LAK on r2SCAN geometries predicts that an O atom (bonded to 1 Ga and 2 Zn; 3.92 Å from the defect) at interstitial H (charge -1; as H on metal; nearest metals Ga at 1.6 Å, Ga at 2.0 Å, In at 2.6 Å, Zn at 3.5 Å and Zn at 3.5 Å) in amorphous InGaZnO4 cooled from the melt at 270 K/ps (remark: such values missed their lab check; a learned potential made the glass; usually not the lowest form at this charge) has a C_Q(¹⁷O) of 4.47 MHz.
ωB97X-D3(BJ) predicts that gaseous PbS2⁺ (doublet, cation of: lead disulfide) has a vibrational wavenumber in the harmonic approximation (mode 1 out of 4, lowest first) of 85 cm⁻¹, a vibrational wavenumber in the harmonic approximation (mode 2 out of 4, lowest first) of 90 cm⁻¹, a vibrational wavenumber in the harmonic approximation (mode 3 out of 4, lowest first) of 357 cm⁻¹ and a vibrational wavenumber in the harmonic approximation (mode 4 out of 4, lowest first) of 503 cm⁻¹.
rev-vdW-DF2 predicts that Ru(10-11) with adsorbed cyclo-C(CHCH2)CHCHCHCH (remark: this method missed its lab check) has a formation energy w.r.t. CH4(g) + H2(g) of 4.54 eV.
ωB97M-V without VV10//ωB97X-D3(BJ) gives gaseous SeH(SiMe3) (name: hydrido(trimethylsilyl)selenium) (remark: not checked against measurements) a mean electronic polarisability at zero frequency of 14.0 Å^3.
rev-vdW-DF2 predicts that Ni_4 cluster supported on a WSe2 monolayer (putative global minimum, unreacted with the surface) (remark: the same calculation in r2SCAN+rVV10 missed its lab check; rests on an intact structure that is metastable against reacting with the surface; the program warned about an electronic state) has an average binding energy per atom of the supported cluster, free-atom reference (positive = bound) of 2.95 eV.
LAK + Landauer transport predicts that H at the Σ9 (114)[1-10] symmetric tilt boundary in body-centred cubic Mo (interstitial site, solute coverage 4.75 atoms/nm²) (remark: the same calculation in r2SCAN missed its lab check on pure metals' clean boundaries) has a change in specific resistance relative to the clean grain boundary of -0.127 fΩ m², an ASR (area-specific resistance) of 0.829 fΩ m², an average reflection probability R of 49.5 % and a G/A (Landauer) of 0.5976 ×10¹⁵ S/m².
r2SCAN+rVV10 predicts that the reaction Hf(NMe2)4 → Hf(NMe2)3* + NMe2* (Hf(NMe2)4 = tetrakis(dimethylamido)hafnium) at a full inhibitor layer of acetic acid (bound by AcOH → C2H3O2* + ½ H2; 6.7 per nm²), less one molecule per cell, on Cu (111), bare (cell footprint 1.48 nm²) (remark: the inhibitors move aside, over an unknown barrier) has a q_Bader of the reacting Hf atom at the transition state of 2.54 e and a q_Bader of the reacting N atom at the transition state of -1.18 e.
PBEsol ΔSCF on r2SCAN+rVV10 geometries gives a C atom (in C12H13Ru; bonded to H and 2 C, and to 2 Ru of the surface) of reacted (benzene)(1,3-cyclohexadiene)ruthenium (split into C12H13Ru (on Al and Ru) and H (on Ru)) on clean (110) surface of RuAl (coverage 1.00 × 10¹⁴ cm⁻²) (remark: not checked against measurements; other products may be lower) a core-level C 1s binding-energy shift (relative to C bonded to H, 2 C and Ru in gaseous Ru(C6H6)(chd), 1.41, 1.42 and 2.21 Å from its heavy neighbours, after adding the adsorbate-free surface's work function) of -0.83 eV.